Computed values

Ba2HfO6Pb in No. 123 (+1% biaxial strain in the (001) plane) was studied in GGA-PBE, where its strain-induced change in total energy equals 2.671 meV/atom and its average in-plane stress (tensile positive) equals 2.677 GPa. Within GGA-PBE, Zr3Si5C8 in P3m1 (+2% uniaxial strain along [0001], other dimensions held) (remark: doubtful) is found to have an orientationally averaged electronic relative permittivity ε_r,∞ of 13.38 and an isotropically averaged refractive index n(λ → ∞) of 3.658. TaRuN2 in P-6 was studied in PET-MAD-S 1.6 (machine-learned potential), where its formation enthalpy equals -0.4 eV/atom. Within MACE-MPA-0 (machine-learned potential), Ti3Mo in Fm-3m is found to have a formation enthalpy of 0.0 eV/atom. AuCu5Sn6 in No. 12 (+0.5% uniaxial strain along [100]) was studied in SevenNet-l3i5 (machine-learned potential), where its cell volume per atom equals 20 Å³ per atom. Al4As2GaP3 in No. 44 (+1% biaxial strain in the (001) plane) was studied in GGA-PBE, where its longest center-to-vertex distance in the P coordination polyhedron equals 2.413 angstrom and its relative change in the (001) interplanar spacing equals -0.948 %. Within GGA-PBEsol, Fe4O3S3 in R32 (remark: not the ground state) is found to have a magnetization M of 1.0 Bohr magnetons per atom. Cs4SnO4 in C2/c was studied in HSE06@PBE, where its calculated direct gap E_g,dir equals 3.891 eV. Within GGA-PBE, Lu2PdGa8 in P4/mmm is found to have a cell volume per atom of 19 Å³ per atom. GeSiTiZr in No. 6 was studied in GGA-PBEsol, where its formation enthalpy equals -0.8 eV/atom. GeSnTe2 in No. 166 was studied in SevenNet-l3i5 (machine-learned potential), where its formation enthalpy equals -0.2 eV/atom. AlBNP in No. 187 (+1.5% shear strain between [1-100] and [11-20]) was studied in PET-MAD-S 1.6+D3(BJ) (machine-learned potential) (remark: without LO-TO splitting), where its highest optical phonon frequency at Γ equals 1048 cm⁻¹. Hg6SSe5 in No. 156 (on the lattice of Cd6SSe5) was studied in HSEsol, where its calculated bandgap equals 0.0 eV. NbSnTe4 in No. 156 was studied in rVV10, where its formation enthalpy equals -0.1 eV/atom. Within r²SCAN, AlCo2O6V in No. 146 is found to have a largest on-site spin moment of 2.461 μB. Within GGA-PBE, BiCaCrSe6Sr in No. 216 is found to have a formation enthalpy of -0.6 eV/atom.